Simulation summary

r²SCAN gives decohesion between adjacent (0001) planes in hexagonal silicon carbide (P6₃mc) (polytype 6H) (remark: this method missed its lab check; may depend on the slab's thickness; leaves out plastic flow and lattice trapping) a mode I Griffith fracture toughness of 1.87 MPa m^0.5.